Simulation summary

AlNi12P3 in P4/mmm, tetragonal
functional: HISS
atomic volume: 10.2 Å³ per atom

CuAgNiCo in Pmm2, orthorhombic
functional: EAM (force field)
bulk modulus B: 127 GPa